DFT results

| crystal | space group | system | method | result |
|---|---|---|---|---|
| CdSb | Pbca | (100) surface, 12.8 Å film | DFT (r2SCAN) | conduction band minimum below the vacuum level 4.00 eV |
| SnGeO4 | P21/c | - | DFT-PBEsol | shortest interatomic distance d_min 1.870 Å |
| B2 NiMn (110) | #221 | slab thickness = 8.1 Å | DFT-PBE | magnetic moment 2.15 Bohr magnetons per atom |
| Mg₃Au intermetallic | - | (0001) slab, ~13 Å thick, outermost Mg replaced by Ag | DFT-PBE | work function Φ 4.01 eV |